Simulation summary

According to HSE, Al on La's site next to interstitial O in hexagonal La2O3 (P-3m1) (charge +1, spin 1/2, about C1 symmetry, nucleus: O with 1 O at 1.34 Å and 3 La at 2.57 to 3.18 Å, part of the defect and with the most spin) has a l = 1 component of the spin population in the atom's PAW sphere of 0.485 electrons.

According to HSE, a substitutional rhodium impurity at the gallium site in monoclinic InGaZnO$_{4}$ (#10) (Ga and Zn ordered in rows, charge -1, spin 1/2, about Cs symmetry, nucleus: O with 2 Ga at 1.87 to 2.15 Å and 2 Zn at 1.99 Å, 3.67 Å from the atom with the most spin) has a l = 1 component of the spin population in the atom's PAW sphere of 0.005 electrons.

At the HSE level, a substitutional zirconium impurity at the silicon site paired with a substitutional hafnium impurity at the silicon site in low quartz (SiO$_{2}$) (charge -1, spin 1/2, about C1 symmetry, nucleus: O with 2 Si at 1.61 to 1.62 Å, 3.58 Å from the atom with the most spin) (remark: a lower, rearranged state exists) shows a l = 1 component of the spin population in the atom's PAW sphere of 0.004 electrons.

According to HSE, C on Al's site next to a vacancy of Al in α-Al2O3 (R-3c) (charge 0, spin 1, about C1 symmetry, nucleus: O with 3 Al at 1.87 to 1.94 Å, 9.36 Å from the atom with the most spin) (remark: the ground state is unsure) has a l = 1 component of the spin population in the atom's PAW sphere of 0.643 electrons.

According to HSE, a nitrogen interstitial paired with a nitrogen interstitial in AlN (charge +1, spin 1/2, about C1 symmetry, nucleus: N with 2 N at 1.34 to 1.39 Å and 1 Al at 1.78 Å, part of the defect, 1.34 Å from the atom with the most spin) has a l = 1 component of the spin population in the atom's PAW sphere of 0.225 electrons.

According to HSE, a substitutional fluorine impurity at the oxygen site paired with a substitutional carbon impurity at the oxygen site in polar orthorhombic HfO$_{2}$ (#29) (charge 0, spin 1/2, on the O site with 3 Hf at a mean 2.10 Å and the O site with 4 Hf at a mean 2.18 Å, about C1 symmetry, nucleus: O with 3 Hf at 2.07 to 2.12 Å, 4.27 Å from the atom with the most spin) (remark: this charge is never the stable one; the electron may be partly the host's own) has a l = 1 component of the spin population in the atom's PAW sphere of 0.015 electrons.

According to HSE, Li on C's site in C (Fd-3m) (charge -2, spin 1/2, about C3v symmetry, nucleus: Li with 7 C at 1.70 to 2.40 Å, part of the defect, 1.86 Å from the atom with the most spin) has a l = 1 component of the spin population in the atom's PAW sphere of 0.021 electrons and a d-projected spin magnetization within the atom's PAW sphere of 0.001 electrons.

According to HSE, a substitutional nitrogen impurity at the oxygen site paired with a substitutional nitrogen impurity at the oxygen site in C-type Y$_{2}$O$_{3}$ (charge -1, spin 1/2, about C2 symmetry, nucleus: N with 4 Y at 2.25 to 2.35 Å, part of the defect and with the most spin, mean of 2 alike) (remark: this charge is never the stable one) has a l = 1 component of the spin population in the atom's PAW sphere of 0.315 electrons.

According to HSE, a substitutional titanium impurity at the hafnium site paired with a substitutional phosphorus impurity at the silicon site in hafnon (HfSiO$_{4}$) (charge -1, spin 1, about Cs symmetry, nucleus: O with 1 Si at 1.60 Å, 1 Hf at 2.16 Å and 1 Ti at 2.19 Å, 2.19 Å from the atom with the most spin, mean of 2 alike) has a l = 1 component of the spin population in the atom's PAW sphere of -0.001 electrons.

According to HSE, a substitutional osmium impurity at the zirconium site in monoclinic ZrO$_{2}$ (charge +2, spin 1, about C1 symmetry, nucleus: O with 1 Os at 2.02 Å and 3 Zr at 2.24 to 2.39 Å, 2.02 Å from the atom with the most spin) has a l = 1 component of the spin population in the atom's PAW sphere of 0.057 electrons.

At the HSE level, a substitutional sulfur impurity at the oxygen site paired with a substitutional lithium impurity at the zinc site in ZnO (charge 0, spin 1/2, about Cs symmetry, nucleus: O with 1 Li at 1.88 Å and 3 Zn at 1.94 to 1.95 Å, 3.17 Å from the atom with the most spin) (remark: this charge is never the stable one) shows a l = 1 component of the spin population in the atom's PAW sphere of 0.056 electrons.

At the HSE level, Cd on Ga's site in β-Ga2O3 (C2/m) (charge 0, spin 1/2, on the Ga site with 6 O at a mean 2.00 Å, about C1 symmetry, nucleus: O with 3 Ga at 1.85 to 2.05 Å and 1 Cd at 2.21 Å, 3.07 Å from the atom with the most spin) shows a l = 1 component of the spin population in the atom's PAW sphere of 0.042 electrons.

According to HSE, a substitutional carbon impurity at the boron site paired with a substitutional carbon impurity at the boron site in cubic BN (#216) (charge +1, spin 1/2, about Cs symmetry, nucleus: N with 1 C at 1.45 Å and 3 B at 1.57 to 1.60 Å, 1.45 Å from the atom with the most spin) has a l = 1 component of the spin population in the atom's PAW sphere of -0.008 electrons.

According to HSE, a gallium interstitial paired with a substitutional cadmium impurity at the gallium site in GaN (charge +1, spin 1/2, about Cs symmetry, nucleus: N with 4 Ga at 1.94 to 1.95 Å, 5.01 Å from the atom with the most spin, mean of 2 alike) (remark: this charge is never the stable one) has a l = 1 component of the spin population in the atom's PAW sphere of 0.005 electrons.

According to HSE, a substitutional nitrogen impurity at the oxygen site paired with a substitutional nitrogen impurity at the oxygen site in HfZrO$_{4}$ (#7) (polar orthorhombic phase, Hf and Zr in alternate (001) planes, charge +3, spin 1/2, on the O site with 2 Hf and 1 Zr at a mean 2.11 Å and the O site with 2 Hf and 2 Zr at a mean 2.19 Å, about C1 symmetry, nucleus: N with 1 N at 1.17 Å, 1 Hf at 2.21 Å and 1 Zr at 2.26 Å, part of the defect, 1.17 Å from the atom with the most spin) has a l = 1 component of the spin population in the atom's PAW sphere of 0.189 electrons.

At the HSE level, a substitutional titanium impurity at the indium site paired with a substitutional nitrogen impurity at the oxygen site in cubic In$_{2}$O$_{3}$ (charge +3, spin 1/2, on the In site with 6 O at a mean 2.19 Å, about C1 symmetry, nucleus: N with 1 O at 1.34 Å, 1 Ti at 1.97 Å and 1 In at 2.52 Å, part of the defect and with the most spin) shows a l = 1 component of the spin population in the atom's PAW sphere of 0.423 electrons.